Relaxed structures from a DFT study of interstitial Be at the B core of the 30° Shockley partial in BAs (F-43m)

They can include metastable forms and reference structures, such as a clean host or a free molecule. Learned potentials proposed many of the starting structures, and made any amorphous part.

The defect in the perfect supercell (As288B288Be), relaxed in r2SCAN:
577
Lattice="17.5808 -16.5754 0 17.5808 16.5754 0 0 0 13.5337" pbc="T T T"
B 21.491 -11.051 -0.001
As 21.496 -8.978 0
B 23.451 -8.289 0.002
As 17.588 -6.216 -0.001
B 13.679 -5.526 -0.001
As 13.679 -3.456 0
B 9.769 -2.767 -0.001
B 15.633 -2.767 0
As 9.769 -0.697 0
As 15.632 -0.696 0.002
B 5.862 -0.003 -0.001
B 11.724 -0.009 0.001
B 17.584 -0.001 0
As 5.862 2.069 0
As 11.723 2.061 0.003
As 17.582 2.071 0.002
B 7.815 2.756 0.002
B 13.675 2.756 0.007
B 19.535 2.764 -0.001
As 7.816 4.828 0.003
As 13.67 4.83 0.015
As 19.533 4.837 0
B 9.769 5.516 0.006
B 15.621 5.528 0.008
As 9.773 7.592 0.005
As 15.612 7.604 0.014
B 11.716 8.301 0.032
B 17.571 8.293 0.004
B 28.291 -5.406 1.593
As 28.302 -3.364 1.629
B 16.611 -13.801 1.688
As 16.61 -11.732 1.688
As 22.465 -11.745 1.691
B 12.7 -11.042 1.688
B 18.564 -11.045 1.69
As 12.7 -8.973 1.689
As 18.564 -8.975 1.69
As 24.429 -8.986 1.696
B 8.79 -8.284 1.689
B 14.655 -8.285 1.69
B 20.518 -8.286 1.69
As 8.791 -6.214 1.689
As 14.656 -6.215 1.69
As 20.519 -6.214 1.689
As 26.391 -6.218 1.682
B 10.746 -5.526 1.69
B 16.611 -5.525 1.69
B 22.473 -5.522 1.685
As 4.883 -3.454 1.689
As 10.746 -3.456 1.691
As 16.61 -3.455 1.691
As 22.47 -3.449 1.686
B 6.837 -2.767 1.69
B 12.701 -2.767 1.692
B 18.563 -2.762 1.69
B 24.421 -2.752 1.68
B 30.287 -2.726 1.674
As 0.982 -0.681 1.687
As 6.836 -0.698 1.691
As 12.7 -0.698 1.693
As 18.561 -0.691 1.691
As 24.42 -0.68 1.683
As 30.285 -0.662 1.678
B 2.934 0.002 1.688
B 8.791 -0.011 1.691
B 14.655 -0.008 1.693
B 20.514 0.002 1.689
B 26.37 0.022 1.678
B 32.241 0.023 1.684
As 2.932 2.074 1.689
As 8.788 2.057 1.694
As 14.653 2.062 1.696
As 20.512 2.075 1.69
As 26.37 2.09 1.684
As 32.237 2.09 1.685
B 10.745 2.745 1.694
B 4.884 2.757 1.691
B 16.604 2.76 1.694
B 22.465 2.768 1.688
B 28.326 2.776 1.685
As 10.741 4.813 1.697
As 16.602 4.833 1.695
As 22.463 4.839 1.689
As 28.326 4.845 1.687
B 6.837 5.511 1.696
B 12.693 5.529 1.706
B 18.555 5.526 1.692
B 24.416 5.532 1.688
As 18.553 7.599 1.692
As 24.416 7.602 1.689
B 8.808 8.267 1.704
B 14.627 8.302 1.713
B 20.507 8.29 1.69
As 14.662 10.378 1.681
As 20.51 10.361 1.688
B 16.612 11.065 1.681
B 22.463 11.051 1.689
As 16.614 13.142 1.684
B 18.565 13.821 1.685
As 12.666 7.608 1.751
As 11.787 10.91 3.26
B 17.599 -16.547 3.379
As 17.593 -14.484 3.38
B 19.543 -13.803 3.382
As 13.678 -11.731 3.38
As 19.541 -11.734 3.382
B 15.632 -11.043 3.381
B 21.494 -11.049 3.383
As 9.768 -8.973 3.381
As 15.633 -8.974 3.381
As 21.495 -8.978 3.382
B 11.723 -8.284 3.381
B 17.587 -8.285 3.382
B 23.449 -8.29 3.382
As 11.724 -6.215 3.382
As 17.588 -6.215 3.382
As 23.45 -6.215 3.375
B 7.814 -5.526 3.381
B 13.678 -5.526 3.382
B 19.542 -5.523 3.381
B 25.402 -5.513 3.354
As 7.814 -3.456 3.382
As 13.678 -3.456 3.383
As 19.54 -3.452 3.381
As 25.399 -3.437 3.37
As 31.317 -3.365 3.371
B 3.904 -2.767 3.381
B 9.769 -2.768 3.383
B 15.632 -2.766 3.383
B 21.493 -2.759 3.378
B 27.344 -2.727 3.36
As 3.903 -0.699 3.381
As 9.768 -0.699 3.384
As 15.632 -0.696 3.385
As 21.491 -0.687 3.38
As 27.346 -0.661 3.372
As 33.234 -0.646 3.377
B 5.852 -0.017 3.383
B 11.723 -0.011 3.386
B 17.584 -0.002 3.383
B 23.443 0.007 3.377
B 29.306 0.019 3.374
As 5.847 2.046 3.384
As 11.722 2.057 3.388
As 17.582 2.07 3.385
As 23.442 2.079 3.379
As 29.304 2.088 3.377
B 7.792 2.718 3.387
B 13.677 2.746 3.387
B 19.534 2.764 3.383
B 25.394 2.775 3.378
B 31.259 2.775 3.378
As 7.781 4.772 3.389
As 13.676 4.813 3.393
As 19.532 4.836 3.383
As 25.394 4.845 3.379
B 9.717 5.418 3.388
B 15.624 5.518 3.388
B 21.486 5.528 3.381
B 27.348 5.533 3.38
As 9.728 7.45 3.384
As 15.621 7.593 3.385
As 21.485 7.6 3.381
B 17.574 8.289 3.383
B 23.439 8.291 3.381
As 17.579 10.363 3.376
As 23.44 10.361 3.381
B 19.532 11.051 3.379
B 13.77 11.166 3.365
As 19.534 13.123 3.379
B 15.671 13.88 3.375
B 11.662 7.982 3.496
Be 11.095 9.395 4.462
As 26.364 -6.224 5.04
B 16.611 -13.802 5.072
As 16.609 -11.732 5.073
As 22.461 -11.749 5.077
B 12.7 -11.043 5.072
B 18.563 -11.045 5.074
As 12.7 -8.973 5.073
As 18.564 -8.975 5.074
As 24.412 -8.996 5.076
B 8.79 -8.284 5.072
B 14.655 -8.285 5.073
B 20.518 -8.286 5.074
As 8.791 -6.215 5.073
As 14.656 -6.215 5.074
As 20.52 -6.214 5.072
B 10.746 -5.526 5.074
B 16.61 -5.525 5.074
B 22.475 -5.522 5.068
B 28.336 -5.382 5.052
As 4.882 -3.455 5.073
As 10.746 -3.457 5.075
As 16.61 -3.455 5.075
As 22.47 -3.449 5.07
As 28.32 -3.362 5.081
B 6.836 -2.769 5.074
B 12.701 -2.768 5.076
B 18.563 -2.762 5.073
B 24.422 -2.755 5.066
B 30.298 -2.728 5.067
As 0.98 -0.685 5.071
As 6.834 -0.701 5.075
As 12.7 -0.699 5.078
As 18.561 -0.691 5.075
As 24.421 -0.681 5.069
As 30.286 -0.662 5.07
B 2.932 -0.001 5.074
B 8.789 -0.017 5.078
B 14.655 -0.01 5.078
B 20.514 0.002 5.072
B 26.371 0.021 5.069
B 32.242 0.022 5.07
As 8.785 2.049 5.079
As 2.93 2.071 5.074
As 14.654 2.058 5.083
As 20.512 2.074 5.074
As 26.37 2.089 5.07
As 32.237 2.089 5.072
B 10.741 2.728 5.087
B 4.882 2.753 5.076
B 16.605 2.757 5.079
B 22.464 2.768 5.072
B 28.326 2.775 5.07
As 10.741 4.787 5.087
As 16.603 4.83 5.079
As 22.463 4.839 5.073
As 28.326 4.845 5.071
B 12.723 5.417 5.127
B 6.832 5.502 5.078
B 18.555 5.525 5.076
B 24.416 5.532 5.072
As 12.721 7.448 5.117
As 18.553 7.597 5.074
As 24.416 7.602 5.072
B 8.795 8.248 5.063
B 14.633 8.266 5.072
B 20.507 8.289 5.073
As 14.646 10.356 5.056
As 20.509 10.361 5.071
B 22.463 11.05 5.072
B 16.602 11.054 5.066
As 16.609 13.135 5.067
B 18.562 13.816 5.072
B 13.694 11.062 6.748
As 17.584 -14.497 6.764
B 19.537 -13.811 6.766
As 13.677 -11.731 6.764
As 19.537 -11.739 6.766
B 21.49 -11.052 6.768
B 15.632 -11.043 6.765
As 9.768 -8.973 6.764
As 15.632 -8.974 6.765
As 21.492 -8.979 6.766
B 11.723 -8.284 6.765
B 17.587 -8.285 6.765
B 23.446 -8.293 6.766
As 11.724 -6.215 6.765
As 17.588 -6.215 6.765
As 23.453 -6.218 6.755
B 7.814 -5.526 6.765
B 13.678 -5.526 6.766
B 19.542 -5.524 6.764
B 25.414 -5.522 6.764
As 7.814 -3.457 6.766
As 13.678 -3.457 6.767
As 19.54 -3.452 6.764
As 25.404 -3.441 6.756
As 31.262 -3.437 6.756
B 3.908 -2.763 6.765
B 9.768 -2.77 6.768
B 15.633 -2.767 6.768
B 21.493 -2.76 6.762
B 27.342 -2.71 6.773
As 3.908 -0.692 6.765
As 9.768 -0.702 6.77
As 15.632 -0.697 6.771
As 21.491 -0.687 6.763
As 27.344 -0.651 6.769
As 33.213 -0.68 6.761
B 0.004 0.007 6.763
B 5.861 -0.006 6.767
B 11.723 -0.017 6.773
B 17.584 -0.002 6.768
B 23.443 0.007 6.761
B 29.304 0.021 6.763
As 11.724 2.048 6.778
As 5.86 2.065 6.768
As 17.582 2.069 6.77
As 23.441 2.079 6.763
As 29.304 2.089 6.763
B 7.813 2.749 6.77
B 13.686 2.718 6.793
B 19.534 2.764 6.766
B 25.393 2.775 6.762
B 31.259 2.776 6.763
As 7.813 4.819 6.771
As 13.69 4.771 6.805
As 19.533 4.836 6.767
As 25.393 4.845 6.763
B 9.768 5.497 6.773
B 15.627 5.511 6.775
B 21.485 5.528 6.765
B 27.348 5.533 6.763
As 9.769 7.57 6.771
As 15.62 7.59 6.767
As 21.485 7.6 6.765
B 11.734 8.246 6.766
B 17.574 8.287 6.765
B 23.438 8.292 6.764
As 11.755 10.35 6.755
As 17.578 10.362 6.76
As 23.44 10.361 6.764
B 19.533 11.052 6.762
As 19.536 13.124 6.763
B 15.634 13.823 6.759
B 28.318 -5.521 8.437
As 28.328 -3.439 8.441
B 30.283 -2.753 8.448
B 16.607 -13.807 8.456
As 16.607 -11.736 8.457
As 22.467 -11.744 8.459
B 12.699 -11.042 8.456
B 18.561 -11.048 8.458
As 12.7 -8.973 8.456
As 18.563 -8.976 8.457
As 24.422 -8.984 8.459
B 8.79 -8.284 8.456
B 14.655 -8.285 8.457
B 20.517 -8.287 8.457
As 8.791 -6.214 8.456
As 14.656 -6.215 8.457
As 20.52 -6.215 8.454
As 26.378 -6.222 8.451
B 10.746 -5.527 8.458
B 16.611 -5.526 8.457
B 22.476 -5.523 8.452
As 4.885 -3.453 8.456
As 10.747 -3.458 8.459
As 16.61 -3.456 8.459
As 22.47 -3.45 8.453
B 6.838 -2.765 8.458
B 12.701 -2.77 8.461
B 18.562 -2.763 8.457
B 24.421 -2.759 8.45
As 0.979 -0.687 8.455
As 6.838 -0.695 8.459
As 12.702 -0.702 8.464
As 18.561 -0.691 8.459
As 24.421 -0.683 8.452
As 30.281 -0.679 8.451
B 2.932 0.001 8.457
B 8.792 -0.008 8.461
B 14.658 -0.018 8.47
B 20.513 0.002 8.456
B 26.368 0.027 8.456
B 32.235 0.009 8.453
As 14.66 2.046 8.477
As 2.932 2.072 8.457
As 8.792 2.063 8.462
As 20.511 2.075 8.457
As 26.368 2.093 8.456
As 32.234 2.081 8.454
B 10.747 2.748 8.465
B 4.886 2.76 8.459
B 16.607 2.756 8.465
B 22.463 2.768 8.455
B 28.325 2.776 8.454
As 10.747 4.819 8.467
As 16.606 4.83 8.466
As 22.463 4.84 8.456
As 28.326 4.846 8.455
B 6.84 5.518 8.461
B 12.702 5.502 8.474
B 18.557 5.525 8.46
B 24.415 5.535 8.454
As 12.703 7.579 8.477
As 18.553 7.598 8.458
As 24.415 7.604 8.455
B 8.796 8.279 8.459
B 14.65 8.285 8.46
B 20.507 8.29 8.456
As 14.654 10.361 8.451
As 20.509 10.361 8.455
B 16.606 11.055 8.452
B 22.463 11.052 8.456
As 16.607 13.128 8.452
B 18.56 13.816 8.454
As 17.584 -14.499 10.147
B 19.537 -13.811 10.149
As 13.677 -11.733 10.147
As 19.538 -11.739 10.149
B 15.631 -11.045 10.148
As 9.768 -8.972 10.147
As 15.632 -8.975 10.148
As 21.494 -8.979 10.149
B 11.723 -8.284 10.148
B 17.587 -8.286 10.149
B 23.448 -8.289 10.15
As 11.724 -6.215 10.149
As 17.588 -6.216 10.148
As 23.449 -6.216 10.145
B 7.814 -5.525 10.148
B 13.679 -5.527 10.15
B 19.543 -5.524 10.147
B 25.401 -5.522 10.143
As 7.816 -3.454 10.149
As 19.539 -3.453 10.148
As 25.4 -3.448 10.14
As 31.257 -3.444 10.141
B 3.909 -2.761 10.147
B 21.491 -2.76 10.145
B 27.351 -2.752 10.135
As 3.909 -0.69 10.148
As 21.49 -0.687 10.146
As 27.349 -0.675 10.138
As 33.211 -0.683 10.144
B 0.003 0.005 10.146
B 5.862 -0.002 10.15
B 23.441 0.007 10.143
B 29.303 0.013 10.141
As 23.441 2.08 10.145
As 29.303 2.084 10.144
B 25.39 2.784 10.143
B 31.257 2.772 10.145
As 25.391 4.85 10.145
B 21.486 5.529 10.149
B 27.347 5.535 10.146
As 21.484 7.601 10.149
B 23.438 8.292 10.148
As 11.726 10.363 10.132
As 17.58 10.363 10.146
As 23.441 10.362 10.147
B 13.677 11.058 10.14
B 19.534 11.053 10.146
As 19.536 13.125 10.146
B 15.63 13.82 10.143
B 21.492 -11.051 10.15
As 13.679 -3.458 10.152
B 9.77 -2.766 10.15
B 15.634 -2.77 10.154
As 9.77 -0.696 10.152
As 15.634 -0.702 10.157
B 11.724 -0.008 10.154
B 17.584 -0.003 10.152
As 5.863 2.069 10.151
As 11.724 2.062 10.157
As 17.583 2.07 10.155
B 7.816 2.757 10.153
B 13.678 2.752 10.161
B 19.535 2.764 10.151
As 7.817 4.829 10.153
As 13.676 4.827 10.166
As 19.533 4.837 10.152
B 9.77 5.518 10.156
B 15.627 5.524 10.156
As 9.771 7.591 10.154
As 15.624 7.598 10.156
B 11.723 8.285 10.161
B 17.577 8.29 10.151
B 16.608 -13.806 11.838
As 16.608 -11.735 11.839
As 22.468 -11.742 11.842
B 12.7 -11.042 11.838
B 18.562 -11.047 11.84
As 12.7 -8.973 11.839
As 18.564 -8.976 11.841
As 24.424 -8.98 11.843
B 8.79 -8.283 11.839
B 14.655 -8.285 11.84
B 20.519 -8.287 11.841
As 8.792 -6.214 11.84
As 14.657 -6.215 11.841
As 20.519 -6.215 11.839
As 26.38 -6.213 11.834
B 10.746 -5.526 11.841
B 16.612 -5.527 11.841
B 22.472 -5.523 11.837
B 28.328 -5.509 11.819
As 4.886 -3.452 11.839
As 10.747 -3.456 11.842
As 16.611 -3.458 11.843
As 22.469 -3.45 11.835
As 28.325 -3.431 11.825
B 6.839 -2.764 11.84
B 12.701 -2.768 11.843
B 18.563 -2.763 11.841
B 24.419 -2.756 11.832
B 30.281 -2.748 11.83
As 0.98 -0.686 11.838
As 6.839 -0.693 11.841
As 12.701 -0.698 11.845
As 18.562 -0.692 11.842
As 24.42 -0.681 11.833
As 30.28 -0.676 11.832
B 2.933 0.002 11.839
B 8.793 -0.005 11.843
B 14.655 -0.007 11.846
B 20.514 0.002 11.839
B 26.366 0.031 11.822
B 32.235 0.011 11.835
As 2.933 2.074 11.84
As 8.793 2.067 11.845
As 20.512 2.075 11.841
As 26.368 2.095 11.828
As 32.234 2.082 11.836
B 4.887 2.761 11.842
B 10.747 2.756 11.847
B 16.604 2.762 11.847
B 22.464 2.768 11.838
B 28.325 2.777 11.834
As 10.746 4.828 11.849
As 16.601 4.837 11.849
As 22.463 4.84 11.84
As 28.326 4.846 11.836
B 6.841 5.522 11.845
B 18.555 5.528 11.844
B 24.416 5.535 11.839
As 18.551 7.6 11.845
As 24.416 7.604 11.839
B 8.796 8.287 11.845
B 14.647 8.292 11.849
B 20.507 8.291 11.841
As 14.651 10.367 11.837
As 20.511 10.363 11.838
B 16.605 11.057 11.836
B 22.465 11.052 11.838
As 16.607 13.13 11.836
B 18.56 13.818 11.837
As 14.653 2.065 11.851
B 12.697 5.524 11.856
As 12.694 7.601 11.865
B 17.586 -16.567 13.529
As 17.585 -14.496 13.53
B 19.538 -13.809 13.531
As 13.678 -11.73 13.529
As 19.538 -11.738 13.532
B 15.632 -11.043 13.531
As 9.768 -8.973 13.531
As 15.633 -8.974 13.531
B 11.723 -8.284 13.531
B 17.587 -8.286 13.532
As 11.724 -6.215 13.532
As 23.451 -6.214 13.529
B 7.814 -5.525 13.531
B 19.542 -5.524 13.531
B 25.404 -5.521 13.527
As 7.815 -3.455 13.532
As 19.54 -3.452 13.532
As 25.399 -3.439 13.521
As 31.26 -3.433 13.522
B 3.91 -2.761 13.53
B 21.492 -2.759 13.529
B 27.332 -2.693 13.488
As 3.909 -0.69 13.531
As 21.491 -0.687 13.53
As 33.213 -0.677 13.527
As 27.34 -0.644 13.505
B 23.443 0.008 13.526
B 29.302 0.024 13.52
As 23.442 2.08 13.529
As 29.304 2.091 13.525
B 25.393 2.776 13.526
B 31.259 2.776 13.527
As 25.393 4.845 13.529
B 21.486 5.529 13.532
B 27.348 5.533 13.529
As 21.485 7.6 13.532
B 23.439 8.292 13.531
As 11.723 10.378 13.512
As 17.584 10.367 13.528
As 23.44 10.362 13.531
B 13.676 11.069 13.526
B 19.537 11.054 13.528
As 19.539 13.127 13.528
B 15.633 13.827 13.526
